Calculated properties

* ferroelectric Pca2_1 Hf₀.₅Zr₀.₅O₂(001) film sandwiched between W(110) electrodes under short-circuit conditions, 8 cation planes thick, ordered alloy, bcc W strained to fit the film, abrupt single-domain model, polarization counted from cubic fluorite, with 1/6 O removed for each outermost cation at its top interface, polarized away from the top interface, planes counted from the interface that the polarization points away from: r²SCAN+rVV10 (remark: not checked against measurements) Bader charge averaged over the cations in cation plane 7 2.66 e, Bader charge averaged over the cations in cation plane 8 2.28 e
* short-circuited NiAl/PbTiO₃/NiAl (001) heterostructure with Ni-terminated NiAl and with PbTiO₃ in the tetragonal P4mm phase, 17 cation planes thick, ending in PbO, CsCl-type NiAl strained to fit the film, abrupt single-domain model, planes counted from the interface that the polarization points away from: r²SCAN+rVV10 (remark: not checked against measurements) Bader charge averaged over the cations in cation plane 7 1.43 e, Bader charge averaged over the cations in cation plane 8 2.29 e, Bader charge averaged over the cations in cation plane 9 1.43 e, Bader charge averaged over the cations in cation plane 10 2.29 e, Bader charge averaged over the cations in cation plane 11 1.43 e, Bader charge averaged over the cations in cation plane 12 2.30 e
* ferroelectric Pca2_1 Hf₀.₅Zr₀.₅O₂(001) film sandwiched between Re(0001) electrodes under short-circuit conditions, 8 cation planes thick, ordered alloy, hcp Re strained to fit the film, abrupt single-domain model, polarization counted from cubic fluorite, planes counted from the interface that the polarization points away from: r²SCAN+rVV10 (remark: not checked against measurements; the electrode is strained by up to 5.5%) Bader charge averaged over the cations in cation plane 7 2.67 e, Bader charge averaged over the cations in cation plane 8 2.38 e
* NiSi₂/GaN/NiSi₂ stack in short circuit ((0001)-oriented wurtzite film, Si-terminated (111) electrodes), 8 cation planes thick, fluorite-type NiSi2 strained to fit the film, abrupt single-domain model, planes counted from the interface that the polarization points away from: r²SCAN+rVV10 (remark: not checked against measurements) Bader charge averaged over the cations in cation plane 7 1.62 e, Bader charge averaged over the cations in cation plane 8 1.31 e
* NiSi₂/AlN/NiSi₂ stack in short circuit ((0001)-oriented wurtzite film, Ni-terminated (001) electrodes), 8 cation planes thick, fluorite-type NiSi2 strained to fit the film, abrupt single-domain model, planes counted from the interface that the polarization points away from: r²SCAN+rVV10 (remark: not checked against measurements; an electrode reconstructed) Bader charge averaged over the cations in cation plane 7 2.39 e, Bader charge averaged over the cations in cation plane 8 2.29 e
* (0001)-oriented wurtzite AlN between short-circuited (110)-oriented IrAl electrodes, 8 cation planes thick, CsCl-type IrAl strained to fit the film, abrupt single-domain model, polarized from bottom to top, with one N moved from the film's outermost layer into the electrode at the bottom interface, one per 83 Å², neutral cell, planes counted from the interface that the polarization points away from: r²SCAN+rVV10 (remark: not checked against measurements; the electrode is strained by up to 5.8%; an electrode reconstructed) Bader charge averaged over the cations in cation plane 7 2.40 e, Bader charge averaged over the cations in cation plane 8 2.27 e
* shorted PbZr₀.₅Ti₀.₅O₃ FeCAP (P4mm phase, (001) orientation) with SrO-terminated SrNbO₃(001) on both sides, 17 cation planes thick, ending in (Zr,Ti)O2, ordered alloy, cubic perovskite SrNbO3 strained to fit the film, abrupt single-domain model, planes counted from the interface that the polarization points away from: r²SCAN+rVV10 (remark: not checked against measurements) Bader charge averaged over the cations in cation plane 7 2.46 e, Bader charge averaged over the cations in cation plane 8 1.40 e, Bader charge averaged over the cations in cation plane 9 2.46 e, Bader charge averaged over the cations in cation plane 10 1.40 e, Bader charge averaged over the cations in cation plane 11 2.46 e, Bader charge averaged over the cations in cation plane 12 1.40 e
* a shorted capacitor of wurtzite AlN (0001) between Si-ended CoSi2(001) electrodes, 8 cation planes thick, fluorite-type CoSi2 strained to fit the film, abrupt single-domain model, planes counted from the interface that the polarization points away from: r²SCAN+rVV10 (remark: not checked against measurements; an electrode reconstructed) Bader charge averaged over the cations in cation plane 7 2.40 e, Bader charge averaged over the cations in cation plane 8 2.30 e
* shorted capacitor of wurtzite Al0.67Sc0.33N (0001) on Pt(111) and under Al(111), 8 cation planes thick, ordered alloy with zigzag chains of the rarer cation, fcc Pt and fcc Al strained to fit the film, abrupt single-domain model, polarized away from the top interface, planes counted from the interface that the polarization points away from: r²SCAN+rVV10 (remark: not checked against measurements; an electrode reconstructed) Bader charge averaged over the cations in cation plane 7 2.22 e, Bader charge averaged over the cations in cation plane 8 2.18 e
* ferroelectric Pca2_1 ZrO₂(001) film sandwiched between Nb(110) electrodes under short-circuit conditions, 8 cation planes thick, bcc Nb strained to fit the film, abrupt single-domain model, polarization counted from cubic fluorite, planes counted from the interface that the polarization points away from: r²SCAN+rVV10 (remark: not checked against measurements) Bader charge averaged over the cations in cation plane 7 2.66 e, Bader charge averaged over the cations in cation plane 8 2.11 e
* WN(0001)/w-Ga₀.₆₇Sc₀.₃₃N(0001)/WN(0001) junction in short circuit with N termination of both electrodes, 8 cation planes thick, ordered alloy with zigzag chains of the rarer cation, NiAs-type WN strained to fit the film, abrupt single-domain model, planes counted from the interface that the polarization points away from: r²SCAN+rVV10 (remark: not checked against measurements; an electrode reconstructed) Bader charge averaged over the cations in cation plane 7 1.70 e, Bader charge averaged over the cations in cation plane 8 1.73 e
* wurtzite AlN(0001) capacitor with short-circuited Cu(110) electrodes, 8 cation planes thick, fcc Cu strained to fit the film, abrupt single-domain model, planes counted from the interface that the polarization points away from: r²SCAN+rVV10 (remark: not checked against measurements) Bader charge averaged over the cations in cation plane 7 2.41 e, Bader charge averaged over the cations in cation plane 8 2.26 e